DFT results

formula  space group  theory  net magnetization [μB per atom]
GaMnLa2O6  #14  r2SCAN+U  0.40
Ba2CoSbO6  I4/mmm  r2SCAN+U  0.00